HISS run on interstitial hydrogen near the interface between HfO2 and Ge(001), 0.2 Å into the amorphous HfO2 from interface 1, the upper (001) face of Ge against HfO2, bonded to 1 O at charge +1, bonded to 1 O at charge -1 (remark: one site in one model; one charge is only metastable; includes a wider rearrangement of the stack; the H stays a proton, with its electrons on the stack's own atoms; its depth differs with its charge; the same calculation in HSE06 missed its lab check) finished: thermodynamic transition level ε(+1/0) relative to the Ge valence band maximum = 1.14 eV
HSE06 hybrid DFT run on missing Ge atom close to the Al2O3/Ge(001) heterointerface, in Ge, d = 4.7 Å from interface 1 (top Ge(001) face/Al2O3), site CN = 4 (Ge) (remark: one site in one model; a metastable level; not converged with the cell's size; this method missed its lab check) finished: thermodynamic transition level ε(0/-1) relative to the Ge valence band maximum = 0.06 eV, CTL (0/-1) depth below the Ge CBM = 0.61 eV, 0/-1 CTL referenced to the VBM of amorphous Al2O3 = 2.34 eV, E_CBM(a-Al2O3) − ε(0/-1) = 3.10 eV
HSE06 hybrid DFT run on oxygen vacancy (V_O) in the vicinity of the GeO2/Ge(001) interface, distance to interface 1 = 0.4 Å, in a-GeO2, Ge coordination number 2 (remark: one site in one model; one charge is only metastable; this method missed its lab check) finished: thermodynamic transition level ε(+1/0) relative to the Ge valence band maximum = -0.42 eV, CTL (+1/0) depth below the Ge CBM = 1.09 eV, +1/0 CTL referenced to the VBM of amorphous GeO2 = 3.12 eV, E_CBM(a-GeO2) − ε(+1/0) = 2.07 eV, thermodynamic transition level ε(0/-1) relative to the Ge valence band maximum = 1.01 eV, CTL (0/-1) depth below the Ge CBM = -0.34 eV
TASK run on interstitial hydrogen near the interface between SiO2 and Ge(001), 1.0 Å from interface 2 in a-SiO2, bonded to 1 O for q = +1 and to 1 Ge for q = -1 (remark: one site in one model; a metastable level in HSE06; its rebonding leaves an atom further out short of a bond; the H stays a proton, with its electrons on the stack's own atoms; its depth differs with its charge; the same calculation in HSE06 missed its lab check) finished: thermodynamic transition level ε(0/-1) relative to the Ge valence band maximum = 0.16 eV
r2SCAN meta-GGA run on interstitial H near the interface of pseudomorphic Ge on Si(001), depth 6.8 Å in Si (interface 1), bonded to 2 Si in charge state +1 and to 1 Si in charge state -1 (remark: one site in one model; one charge is only metastable; the same calculation in HSE06 missed its lab check) finished: thermodynamic transition level ε(+1/0) relative to the Ge valence band maximum = -0.28 eV, thermodynamic transition level ε(+1/-1) relative to the Ge valence band maximum = -0.36 eV, thermodynamic transition level ε(0/-1) relative to the Ge valence band maximum = -0.43 eV